Calculated properties

Task: estimate the GGA-PBEsol result for CNTi2 in P4/mmm.
Answer: volume 10 Å³ per atom

Task: estimate the GGA-PBEsol result for AgAu3Pd2 (100) in C2/m (6.9 Å film).
Answer: surface energy 1.2 J/m²

Q: What does GGA-PBE give for InN3ScY in P3m1?
A: The mean electron effective mass is 0.47 electron masses.

Q: What does GGA-PBEsol give for a neutral Se interstitial in Sn3SeTe2 in P-3m1 (24-atom cell)?
A: The largest shift of a host atom is 1.114 Å.

Task: estimate the DFT-LDA result for a 2D sheet of ReS3SeV.
Answer: calculated band gap 1.2 eV

Q: What does GGA-PBEsol give for AlAs2Ga3P2 in Cm?
A: The shortest distance between two atoms is 2.361 Å.

Q: What does EAM (force field) give for AgAlCu4 in Pm?
A: The highest zone-centre vibration of the computed cell is 281.9 cm⁻¹ and the energy of mixing from Cu5Al and Ag5Al in the P2/m structure is 24.89 meV/atom.

Q: What does r2SCAN meta-GGA give for Al4PdZn (11-20) in R-3m (4.2 Å film)?
A: The density of states within about 0.2 eV of the Fermi level is 0.450 states/eV per atom.

Q: What does GFN1-xTB (tight binding) give for the neutral point defect Vac_Si (next to 3 C) in CSi3 in P3m1 (36-atom cell)?
A: The density of states within about 0.4 eV of the Fermi level is 0.149 states/eV per atom.

Q: What does PBE+D3(BJ) give for a 2D sheet of BrNNb in P3m1 (2 layers)?
A: The mean distance to the nearest neighbour is 2.278 Å, the height between the outermost atoms is 8.240 Å and the mean spacing of the layers is 5.520 Å.

Q: What does GGA-PBEsol give for the point defect Al_Ge in A15 GeNb3 (1 in 8) (remark: doubtful)?
A: The density of states within about 0.4 eV of the Fermi level is 1.049 states/eV per atom.

Q: What does GGA-PBEsol give for a neutral O vacancy (next to 2 Zr) in Pb2ZrTiO6 in Pmm2 (30-atom cell, from the pure elements)?
A: The formation energy is 5.2 eV.

Q: What does GGA-PBE give for Nb3Te4 (0001) in P63/m (3.7 Å film)?
A: The calculated band gap is 0.0 eV.
Experiment gives bulk Nb3Te4 (Nb3Te4 type, P63/m) a band gap of 0 eV (a metal, no gap).

Task: estimate the GGA-PBE result for the point defect F_O (site 1 of 2) in GaIn2LuO6 in R3 (1 in 24).
Answer: substitution energy 0.0 eV

Task: estimate the GGA-PBEsol result for AlO6ScY2 in P-6m2.
Answer: lattice constant a 3.510 Å, lattice constant c 11.73 Å, density 4.586 g/cm³, mean distance to the nearest neighbour 2.009 Å and shortest distance between two atoms 1.791 Å

Q: What does r2SCAN meta-GGA give for the point defect N_O (5-fold site) in HfO6RuSr2 in C2/m (8.33% N)?
A: The lattice constant a is 9.834 Å, the lattice constant b is 5.653 Å, the lattice constant c is 5.695 Å, the mean distance from the doped site to its 2 nearest neighbours is 1.982 Å and the change in volume per atom is 0.521 %.